When Na2LiTaNb2O6 [P63/mmc] is calculated with DFT-r2SCAN, the free path beyond which half of the heat is carried at 300 K by the Boltzmann equation in r2SCAN is 48.0 nm, the mean lattice thermal conductivity with one isotope of each element at 300 K by the Boltzmann equation in r2SCAN is 23.25 W/(m K) and the share of the heat-carrying phonons' scattering that is by four-phonon collisions at 300 K by the Boltzmann equation in r2SCAN is 7.3 %. We ran r2SCAN+U on SrMn(CO3)2 [P63/m] and found that its bulk modulus is 87 GPa. We ran DFT-r2SCAN on the (100) facet of MgAl$_{3}$GeN$_{5}$ [Pmn2$_{1}$, orthorhombic] and found that its surface energy is 2.23 J/m2. We ran r2SCAN+rVV10 on the (01$\bar{1}$2) facet of KCu$_{3}$O$_{2}$ [P$\bar{3}$m1, trigonal] and found that its surface energy is 0.44 J/m2.